Task: estimate the rev-vdW-DF2 result for an antiparallel bilayer of InSe in AbbA CbbC stacking (sites lettered from the bottom, anions in capitals) (remark: not checked against measurements; sensitive to the choice of valence shells).
Answer: energy relative to AbbA BaaB stacking -9.08 meV per unit cell and interlayer separation measured between the facing planes of atoms 2.940 angstrom